First-principles data

* amorphous InGaZnO4 with a low mass density of 5.24 g cm⁻³, In atom (bonded to 6 O; 3.91 Å from the defect) at an O vacancy (charge 0; the missing O was bonded to 1 In, 1 Ga and 2 Zn; nearest metals Ga at 1.5 Å, In at 1.9 Å, Zn at 2.4 Å, Zn at 2.5 Å and Zn at 3.6 Å): LAK on r2SCAN geometries (remark: such values missed their lab check, which had only other elements; a learned potential made the glass) QCC C_Q for In-115 -260 MHz